Formula; System; Theory; Rise of the H (at 2.13 fs) [Å]; Rise of the H (at 4.94 fs) [Å]; Rise of the H (at 9.17 fs) [Å]; Rise of the H (at 15.22 fs) [Å]
HCl/Si(100) at a coverage of 3.4 HCl per nm² (starting from the clean p(2×2) buckled-dimer surface); recoil ejection of H from the surface, 3.722 eV primary knock-on atom H, 0.52 Å deeper than the outermost atom, 1 H–Si bond to the slab, directed along the normal toward vacuum, 1.18 nm² cell, 0 K, one simulation; r2SCAN molecular dynamics; 0.53; 1.05; 1.56; 2.05